DFT results

neutral complex [Si(C6H5O3)(OH)3] in water, tetrahedral, singlet, ligand bound by 1 phenolic O; ligand, in any protonation state: maltolate
functional: B3LYP-D4/C-PCM with no outer waters
bond length from Si to the ligand's phenolic O: 1.663 Å
bond distance between silicon and the hydroxyl oxygen: 1.634 Å

aqueous [Si(C6H4O2)3]²⁻, octahedral, singlet, ligand bound by 6 phenolic O; ligand, in any protonation state: catecholate
functional: B3LYP-D4/C-PCM with no outer waters
bond length from Si to the ligand's phenolic O: 1.800 Å